Simulation summary

With r2SCAN+SOC, we obtain for holes in Zn2Si2As3P (C2) a Seebeck coefficient at 600 K (doping 1e+18 per cm³) of 565 μV/K, a Seebeck coefficient at 600 K (doping 1e+19 per cm³) of 373 μV/K, a Seebeck coefficient at 600 K (doping 1e+20 per cm³) of 207 μV/K and a Seebeck coefficient at 600 K (doping 1e+21 per cm³) of 90 μV/K.
Calculations on conduction electrons in CuC$_2$NH$_2$Br (P-1, No. 2) with HSE06+SOC yield a Seebeck coefficient at 600 K (doping 1e+18 per cm³) of -733 μV/K, a Seebeck coefficient at 600 K (doping 1e+19 per cm³) of -535 μV/K, a Seebeck coefficient at 600 K (doping 1e+20 per cm³) of -336 μV/K and a Seebeck coefficient at 600 K (doping 1e+21 per cm³) of -136 μV/K.
Calculations on hole-type charge carriers in Ba$_2$Zn$_7$F$_{18}$ (P-1, No. 2) with r2SCAN+SOC (remark: The holes are so heavy that they may hop rather than move in bands, which the calculation assumes) yield a Seebeck coefficient at 600 K (doping 1e+18 per cm³) of 820 μV/K, a Seebeck coefficient at 600 K (doping 1e+19 per cm³) of 622 μV/K, a Seebeck coefficient at 600 K (doping 1e+20 per cm³) of 424 μV/K and a Seebeck coefficient at 600 K (doping 1e+21 per cm³) of 225 μV/K.
With HSE06+SOC, we obtain for conduction electrons in SnF$_3$ (Fm-3m, No. 225) a Seebeck coefficient at 600 K (doping 1e+18 per cm³) of -616 μV/K, a Seebeck coefficient at 600 K (doping 1e+19 per cm³) of -418 μV/K, a Seebeck coefficient at 600 K (doping 1e+20 per cm³) of -226 μV/K and a Seebeck coefficient at 600 K (doping 1e+21 per cm³) of -76 μV/K.
Calculations on holes in Ga4SbAs3 (P-43m) with r2SCAN+SOC (remark: The undoped crystal's own electrons and holes change the coefficient by 10 μV/K or more up to 10¹⁸ per cm³ at 600 K and up to 10¹⁹ at 900 K, and the second set's often at heavier doping and lower temperature too. Those values, of which some even have their sign reversed, hang on the gap, and on giving electrons and holes the same relaxation time. r2SCAN usually makes a gap too narrow. HSE06 gives these bands a gap of 0.69 eV) yield a Seebeck coefficient at 600 K (doping 1e+18 per cm³) of 366 μV/K, a Seebeck coefficient at 600 K (doping 1e+19 per cm³) of 326 μV/K, a Seebeck coefficient at 600 K (doping 1e+20 per cm³) of 158 μV/K and a Seebeck coefficient at 600 K (doping 1e+21 per cm³) of 63 μV/K.
With HSE06+SOC, we obtain for hole-type charge carriers in Li$_3$In$_2$(PO$_4$)$_3$ (lithium indium phosphate) (R-3, No. 148) (remark: The holes are so heavy that they may hop rather than move in bands, which the calculation assumes) a Seebeck coefficient at 600 K (doping 1e+18 per cm³) of 806 μV/K, a Seebeck coefficient at 600 K (doping 1e+19 per cm³) of 608 μV/K, a Seebeck coefficient at 600 K (doping 1e+20 per cm³) of 410 μV/K and a Seebeck coefficient at 600 K (doping 1e+21 per cm³) of 212 μV/K.
With HSE06+SOC, we obtain for conduction electrons in Ti$_3$SnO$_8$ (Immm, No. 71) a Seebeck coefficient at 600 K (doping 1e+18 per cm³) of -660 μV/K, a Seebeck coefficient at 600 K (doping 1e+19 per cm³) of -463 μV/K, a Seebeck coefficient at 600 K (doping 1e+20 per cm³) of -274 μV/K and a Seebeck coefficient at 600 K (doping 1e+21 per cm³) of -127 μV/K.
Calculations on conduction electrons in Nb$_9$O$_{21}$(PO$_4$) (I-4, No. 82) with r2SCAN+SOC yield a Seebeck coefficient at 600 K (doping 1e+18 per cm³) of -721 μV/K, a Seebeck coefficient at 600 K (doping 1e+19 per cm³) of -523 μV/K, a Seebeck coefficient at 600 K (doping 1e+20 per cm³) of -325 μV/K and a Seebeck coefficient at 600 K (doping 1e+21 per cm³) of -130 μV/K.
With HSE06+SOC, we obtain for hole-type charge carriers in Rb$_2$(H$_3$PO$_4$)(SeO$_4$) (Pc, No. 7) (remark: The holes are so heavy that they may hop rather than move in bands, which the calculation assumes) a Seebeck coefficient at 600 K (doping 1e+18 per cm³) of 792 μV/K, a Seebeck coefficient at 600 K (doping 1e+19 per cm³) of 593 μV/K, a Seebeck coefficient at 600 K (doping 1e+20 per cm³) of 395 μV/K and a Seebeck coefficient at 600 K (doping 1e+21 per cm³) of 195 μV/K.
With r2SCAN+SOC, we obtain for conduction electrons in Cu$_2$ZnSiTe$_2$S$_2$ (C2, No. 5) a Seebeck coefficient at 600 K (doping 1e+18 per cm³) of -474 μV/K, a Seebeck coefficient at 600 K (doping 1e+19 per cm³) of -289 μV/K, a Seebeck coefficient at 600 K (doping 1e+20 per cm³) of -144 μV/K and a Seebeck coefficient at 600 K (doping 1e+21 per cm³) of -65 μV/K.
With HSE06, we obtain for conduction electrons in LiNdGe (P-62m, No. 189) a Seebeck coefficient at 600 K (doping 1e+18 per cm³) of -41 μV/K, a Seebeck coefficient at 600 K (doping 1e+19 per cm³) of -53 μV/K, a Seebeck coefficient at 600 K (doping 1e+20 per cm³) of -75 μV/K and a Seebeck coefficient at 600 K (doping 1e+21 per cm³) of -18 μV/K.
With HSE06+SOC, we obtain for hole-type charge carriers in monoclinic germanium arsenide (C2/m, No. 12) a Seebeck coefficient at 600 K (doping 1e+18 per cm³) of 552 μV/K, a Seebeck coefficient at 600 K (doping 1e+19 per cm³) of 354 μV/K, a Seebeck coefficient at 600 K (doping 1e+20 per cm³) of 163 μV/K and a Seebeck coefficient at 600 K (doping 1e+21 per cm³) of 40 μV/K.
With r2SCAN+SOC, we obtain for conduction electrons in ZrGe$_2$F$_8$ (C2/m, No. 12) a Seebeck coefficient at 600 K (doping 1e+18 per cm³) of -775 μV/K, a Seebeck coefficient at 600 K (doping 1e+19 per cm³) of -577 μV/K, a Seebeck coefficient at 600 K (doping 1e+20 per cm³) of -378 μV/K and a Seebeck coefficient at 600 K (doping 1e+21 per cm³) of -181 μV/K.
Calculations on hole-type charge carriers in SrTa$_2$O$_6$ (strontium metatantalate) (Pnma, No. 62) with HSE06+SOC (remark: The holes are so heavy that they may hop rather than move in bands, which the calculation assumes) yield a Seebeck coefficient at 600 K (doping 1e+18 per cm³) of 824 μV/K, a Seebeck coefficient at 600 K (doping 1e+19 per cm³) of 626 μV/K, a Seebeck coefficient at 600 K (doping 1e+20 per cm³) of 427 μV/K and a Seebeck coefficient at 600 K (doping 1e+21 per cm³) of 229 μV/K.
Calculations on hole-type charge carriers in Al$_5$O$_3$N$_3$ (Pmm2, No. 25) with r2SCAN+SOC yield a Seebeck coefficient at 600 K (doping 1e+18 per cm³) of 758 μV/K, a Seebeck coefficient at 600 K (doping 1e+19 per cm³) of 560 μV/K, a Seebeck coefficient at 600 K (doping 1e+20 per cm³) of 360 μV/K and a Seebeck coefficient at 600 K (doping 1e+21 per cm³) of 153 μV/K.
With r2SCAN+SOC, we obtain for holes in Sr3AlHO4 (I4/mcm) a Seebeck coefficient at 600 K (doping 1e+18 per cm³) of 781 μV/K, a Seebeck coefficient at 600 K (doping 1e+19 per cm³) of 583 μV/K, a Seebeck coefficient at 600 K (doping 1e+20 per cm³) of 385 μV/K and a Seebeck coefficient at 600 K (doping 1e+21 per cm³) of 191 μV/K.
With HSE06+SOC, we obtain for hole-type charge carriers in ordered AgAlSe$_{0.5}$S$_{1.5}$ (C2, No. 5) a Seebeck coefficient at 600 K (doping 1e+18 per cm³) of 777 μV/K, a Seebeck coefficient at 600 K (doping 1e+19 per cm³) of 579 μV/K, a Seebeck coefficient at 600 K (doping 1e+20 per cm³) of 381 μV/K and a Seebeck coefficient at 600 K (doping 1e+21 per cm³) of 186 μV/K.
With HSE06+SOC, we obtain for hole-type charge carriers in Ba$_3$SiS$_5$ (I4/mcm, No. 140) a Seebeck coefficient at 600 K (doping 1e+18 per cm³) of 607 μV/K, a Seebeck coefficient at 600 K (doping 1e+19 per cm³) of 412 μV/K, a Seebeck coefficient at 600 K (doping 1e+20 per cm³) of 233 μV/K and a Seebeck coefficient at 600 K (doping 1e+21 per cm³) of 99 μV/K.
With r2SCAN+SOC, we obtain for hole-type charge carriers in YbGa$_5$ (I4/mmm, No. 139) (remark: The undoped crystal's own electrons and holes change the coefficient by 10 μV/K or more up to 10²¹ per cm³ at 300 K, up to 10²¹ at 600 K and up to 10²¹ at 900 K, and the second set's often at heavier doping and lower temperature too. Those values, of which some even have their sign reversed, hang on the overlap, and on giving electrons and holes the same relaxation time. r2SCAN can close a real gap) a Seebeck coefficient at 600 K (doping 1e+18 per cm³) of -32 μV/K, a Seebeck coefficient at 600 K (doping 1e+19 per cm³) of -32 μV/K, a Seebeck coefficient at 600 K (doping 1e+20 per cm³) of -33 μV/K and a Seebeck coefficient at 600 K (doping 1e+21 per cm³) of -43 μV/K.
Calculations on hole-type charge carriers in Sn$_2$O$_3$ (tin sesquioxide) (C2/m, No. 12) with r2SCAN+SOC yield a Seebeck coefficient at 600 K (doping 1e+18 per cm³) of 709 μV/K, a Seebeck coefficient at 600 K (doping 1e+19 per cm³) of 511 μV/K, a Seebeck coefficient at 600 K (doping 1e+20 per cm³) of 313 μV/K and a Seebeck coefficient at 600 K (doping 1e+21 per cm³) of 123 μV/K.
Calculations on holes in YScO3 (Pnma) with r2SCAN+SOC yield a Seebeck coefficient at 600 K (doping 1e+18 per cm³) of 705 μV/K, a Seebeck coefficient at 600 K (doping 1e+19 per cm³) of 507 μV/K, a Seebeck coefficient at 600 K (doping 1e+20 per cm³) of 314 μV/K and a Seebeck coefficient at 600 K (doping 1e+21 per cm³) of 154 μV/K.
With HSE06+SOC, we obtain for conduction electrons in α-potassium octahydrotriborate a Seebeck coefficient at 600 K (doping 1e+18 per cm³) of -731 μV/K, a Seebeck coefficient at 600 K (doping 1e+19 per cm³) of -533 μV/K, a Seebeck coefficient at 600 K (doping 1e+20 per cm³) of -337 μV/K and a Seebeck coefficient at 600 K (doping 1e+21 per cm³) of -155 μV/K.
With HSE06+SOC, we obtain for hole-type charge carriers in ordered In$_{0.5}$Al$_{0.5}$S (C2/c, No. 15) a Seebeck coefficient at 600 K (doping 1e+18 per cm³) of 655 μV/K, a Seebeck coefficient at 600 K (doping 1e+19 per cm³) of 457 μV/K, a Seebeck coefficient at 600 K (doping 1e+20 per cm³) of 262 μV/K and a Seebeck coefficient at 600 K (doping 1e+21 per cm³) of 89 μV/K.
Calculations on electrons in BaGaAlS4 (P4/nbm) with HSE06+SOC yield a Seebeck coefficient at 600 K (doping 1e+18 per cm³) of -467 μV/K, a Seebeck coefficient at 600 K (doping 1e+19 per cm³) of -272 μV/K and a Seebeck coefficient at 600 K (doping 1e+20 per cm³) of -109 μV/K.